r2SCAN+rVV10 predicts that monoclinic SnInCuSiN4 (P21/c) has a density of 6.39 g/cm³ and a cohesive energy of 4.67 eV/atom.

r2SCAN+U+rVV10 gives CoHfSnO6 (P321) an energy above competing phases of 120 meV/atom.

r2SCAN meta-GGA predicts that the (010) orthorhombic Tc7WTa2Zr6C8 surface (Pmm2) has a surface energy of 1.97 J/m².

r2SCAN meta-GGA predicts that Mn9FeZnAl4B10 (Amm2) has a density of 5.76 g/cm³, an energy above competing phases of 27 meV/atom, a cohesive energy of 4.82 eV/atom and a states at Fermi level of 0.36 per eV per atom.

PBEsol+DMFT at 600 K with a fixed double counting, paramagnetic gives cubic Ni20Co3B6 (Fm-3m) (double counting: fixed, bands: pbesol, kelvin: 600) a paramagnet's gap by DMFT of 0.0 eV, a paramagnet's largest lasting local moment along one axis by DMFT of 1.64 μB and a largest instantaneous local moment along one axis by DMFT of 1.90 μB.

r2SCAN meta-GGA predicts that the (110) surface of W3Si4 (I4/mmm) has a work function of 4.42 eV.

r2SCAN+rVV10 predicts that trigonal RuCrTe3 (P-31c) has an energy of formation of -0.29 eV per atom.

r2SCAN meta-GGA gives rhombohedral ordered Sr0.5Ca0.5S (R-3m) a bulk modulus of 57 GPa.

r2SCAN+rVV10 gives rhombohedral MnNiS2 (R-3m) a volume of 15.3 Å³ per atom.

r2SCAN meta-GGA gives trigonal CrMoB4 (P3m1) a shear modulus of 225 GPa and a Young's modulus of 530 GPa.

r2SCAN+U gives triclinic NiBF6 (P-1) (remark: the magnetic order is undecided) a largest atomic moment of 1.05 μB, a magnetisation of 0.12 T and a lead of parallel spins over the best other order of 0.0 meV per magnetic atom.

r2SCAN meta-GGA gives rhombohedral Cd3PrO5 (R-3m) a density of 6.61 g/cm³ and a states at Fermi level of 0.372 per eV per atom.